Calculated properties

| Crystal | Space group | Method | Incompressibility [GPa] |
|---|---|---|---|
| monoclinic Zr4CS5 | C2/m, no. 12 | r2SCAN | 81 |
| monoclinic intermetallic Sc3Ru2Ga4 | C2/m, no. 12 | r2SCAN | 116 |
| orthorhombic cesium silver magnesium sulfide CsAgMgS2 | Cmme, no. 67 | r2SCAN+rVV10 | 26 |
| orthorhombic intermetallic Ni3Pd3Sn2 | Pmmm, no. 47 | r2SCAN | 174 |